Computed values

According to transition-state theory on ωB97M-V//r2SCAN+rVV10, the reaction Cr(CO)6 → Cr(CO)5* + CO (neutral ligand's displacement) on hydroxylated monoclinic HfO2(-111) with 2.3×10¹⁴ cm⁻² terminal and 2.3×10¹⁴ cm⁻² bridging OH groups (1.31 nm² cell) (remark: not checked against measurements; a more strongly bound state lies off this path; the barrier may be largely the molecule's release from another site) has a log k (base 10, s⁻¹) referenced to the adsorbed state, T = 100 °C of -5.3, a log k (base 10, s⁻¹) referenced to the adsorbed state, T = 200 °C of -1.3, a log k (base 10, s⁻¹) referenced to the adsorbed state, T = 300 °C of 1.4 and a log k (base 10, s⁻¹) referenced to the adsorbed state, T = 400 °C of 3.3. At the r²SCAN level, a Zn atom (neighbours O at 2.05, 2.06, 2.07, 2.08 and 2.17 Å; nearest metal Ga at 2.82 Å; 3.05 Å from the defect) at an O vacancy with one H 3.6 Å away (charge 0; as H on metal; the missing O was bonded to 1 In, 2 Ga and 1 Zn; the metals nearest to the vacant site are Ga at 1.8 Å, Zn at 2.7 Å, Ga at 3.0 Å, Ga at 3.4 Å and Ga at 3.7 Å) in low-density a-InGaZnO4 model with ρ = 4.75 g·cm⁻³ (remark: a learned potential made the glass; this form is never the stable one in HSE06) shows a l = 0 component of the spin population in the atom's PAW augmentation sphere of 0.002 electrons, a np↑ − np↓ within the atomic PAW sphere of 0.001 electrons and a d contribution to the atomic spin moment inside the PAW sphere of 0.002 electrons. According to HSE06 on r2SCAN geometries, the perfect screw dislocation in InP (F-43m) (Burgers vector 1/2⟨110⟩, line along ⟨110⟩, core structure: glide set, reconstructed with a double period, dipole array with cores 20 Å apart) (remark: this method missed its lab check) has a highest occupied level relative to the bulk VBM (bulk band gap 1.36 eV) of 0.14 eV and a lowest unoccupied level relative to the bulk VBM (bulk band gap 1.36 eV) of 1.25 eV. At the PBEsol level, wurtzite AlN doped with Si (6.25% of cation sites), charge-compensated by cation vacancies (2.08% of cation sites) ((0001) film at +2% biaxial strain, one quasi-random Al44Si3N48 cell, uniform polarization reversal through the layered hexagonal structure) (remark: the same calculation in r2SCAN+rVV10 missed its lab check; real films switch at far lower fields) shows a homogeneous-switching coercive field from the path's steepest slope, forward of 24.8 MV/cm and a theoretical intrinsic coercivity from the steepest slope of the polarization-reversal path, backward of 24.9 MV/cm. According to r2SCAN on HSE06 geometries, a phosphorus–vacancy defect pair (P_Si–V_Si) in 3C-silicon carbide (3C polytype, charge 0, spin 3/2, about Cs symmetry, nucleus: Si with 4 C at 1.84 to 1.90 Å, 1.84 Å from the atom with the most spin) (remark: the isotropic part lacks core polarization) has an isotropic hyperfine constant a(²⁹Si) of 9.87 MHz and a ²⁹Si dipolar hyperfine coupling T (A∥ = a_iso + 2T) of -0.14 MHz. At the LAK on r2SCAN geometries level, ZnTe (F-43m) with 6.25% of the Te atoms replaced by Br (1.1×10²¹ cm⁻³) (periodic array of neutral dopants, at the undoped r2SCAN+rVV10 lattice, no spin-orbit coupling) (remark: not checked against measurements; the mass is rough, as the band is strongly mixed) shows a relative band velocity at EF (doped/undoped, with the dopant-array band-folding correction) of 0.93. At the HSE06 on r2SCAN geometries level, an O atom (bonded to 1 In, 2 Ga and 1 Zn at 1.86 to 2.31 Å) in a-InGaZnO (In:Ga:Zn = 1:4:1) (defect-free, quenched sample 4) (remark: such values missed their lab check; a learned potential made the glass) shows a ¹⁷O quadrupole coupling constant (C_Q) of -3.59 MHz. According to PBEsol on HSE06 geometries, a germanium–lithium defect pair (Ge_Al–Li_Al) in wurtzite aluminum nitride (P6_3mc, hexagonal) (charge 0, spin 1/2, about Cs symmetry, nucleus: Al with 4 N at 1.87 to 1.90 Å, 1.89 Å from the atom with the most spin) (remark: the isotropic part lacks core polarization) has an isotropic component of the aluminum-27 hyperfine interaction of -19.6 MHz and a ²⁷Al anisotropic hyperfine constant b (A∥ = a + 2b) of 0.83 MHz. According to harmonic transition-state theory on r2SCAN+rVV10//rev-vdW-DF2, the reaction ScCp3* → Sc(cyclo[CCHCHCHCH])Cp2* + H* on Al/Sc-terminated Al3Sc(111) precovered with 15.3 Al per nm² (2.03 nm² cell) (remark: the same calculation in rev-vdW-DF2 missed its lab check on clean surfaces' barriers; the surface itself rearranges; the barrier may be too high, as the path starts above the reactants' lowest state; a lower path, on which other bonds change too, may exist; the barrier may be too low, as DFT didn't follow the whole path; may be too fast, as any rise to the separated fragments isn't counted) has a log10 of the forward rate constant in s⁻¹ at 200 °C of 3.6, a log10 of the forward rate constant in s⁻¹ at 300 °C of 5.1 and a log10 of the forward rate constant in s⁻¹ at 400 °C of 6.2. At the r²SCAN level, substitutional W at an Al site of the coincidence interface joining Al-terminated θ-phase CuAl2(001) to Ta-terminated WC-structured TaN(0001) (one solute atom per 1.08 nm², matched at 3:15 surface cells, rotated by 15°, TaN strained by 0.1% and -3.7%) (remark: not checked against measurements; an idealized interface, with no sites tried inside the TaN) shows a segregation energy at the most stable site, relative to a substitutional site in bulk CuAl2 (negative = favorable segregation) of -0.88 eV. According to optB88-vdW//rev-vdW-DF2, the Langmuir–Hinshelwood step MoBr4* + Si* → MoBr3* + SiBr* on Si-terminated hexagonal MoSi2(10-11) (remark: this method puts whole depositions too far uphill; the surface itself rearranges) has a reaction energy for separately adsorbed reactants and products of -0.36 eV. According to r2SCAN molecular dynamics, one impact of a neutral 25 eV He atom on adsorbate-free W(100) (incident along the normal, on a line that passes 1.45 Å from W at the top and 1.70 Å from W at the top, slab at 0 K, depths below the host's highest atom, negative above it) (remark: one trajectory, not a mean) has a projectile kinetic energy at 0.4 fs of 24.94 eV, a projectile kinetic energy at 2.3 fs of 24.77 eV, a projectile kinetic energy at 4.1 fs of 24.36 eV, a projectile kinetic energy at 6 fs of 23.37 eV, a projectile kinetic energy at 8 fs of 20.74 eV and a projectile kinetic energy at 10.1 fs of 17.64 eV.